Calculated properties

[harmonic transition-state theory on r2SCAN+rVV10//rev-vdW-DF2] reaction Ru(CH2CHCH2)2(cod)* → Ru(CH2CHCH2)(CH2CCH2)(cod)* + H* on Ru(0001) precovered with 1.9 CH2CHCH2 per nm², 1.59 nm² cell, cod: 1,5-cyclooctadiene (remark: the same calculation in rev-vdW-DF2 missed its lab check on clean surfaces' barriers; any barrier to entering the layer is left out; may be too fast, as any rise to the separated fragments isn't counted): log10 of the reactive sticking coefficient at 300 °C, neglecting site blocking by the layer = 0.0
[harmonic transition-state theory on optB88-vdW//rev-vdW-DF2] reaction MoH2(EtCp)2* → MoH2(EtCp)* + (EtCp)* on Mo(110) precovered with 9.1 O per nm², 1.75 nm² cell (remark: the same calculation in rev-vdW-DF2 missed its lab check on clean surfaces' barriers; may be too fast, as any rise to the separated fragments isn't counted): log10 of the reactive sticking coefficient at 300 °C, neglecting site blocking by the layer = 0.0
[harmonic transition-state theory on RPBE//rev-vdW-DF2] reaction Rh(EtCp)(cod)* → Rh(cyclo[C(CHCH3)CHCHCHCH])(cod)* + H* on Rh(211) precovered with 7.3 CO per nm², 1.78 nm² cell, cod: 1,5-cyclooctadiene (remark: the barrier may be too high, as the path starts above the reactants' lowest state; may be too fast, as any rise to the separated fragments isn't counted): log10 of the reactive sticking coefficient at 300 °C, neglecting site blocking by the layer = -48.0
[harmonic transition-state theory on optB88-vdW//rev-vdW-DF2] the reaction Ir(EtCp)(CO)2* → Ir(CO)2* + (EtCp)* on Ir(111) precovered with 5.6 NH per nm², 1.61 nm² cell (remark: the same calculation in rev-vdW-DF2 missed its lab check on clean surfaces' barriers; the layer has a lower arrangement that the search missed; the barrier may be too high, as the path starts above the reactants' lowest state; the layer rearranges into a higher form than its reference, and a lower one may exist; the search may have missed a lower arrangement of the layer; no saddle, and the path may rise further; may be too fast, as any rise to the separated fragments isn't counted): log10 of the reactive sticking coefficient at 300 °C, neglecting site blocking by the layer = 0.0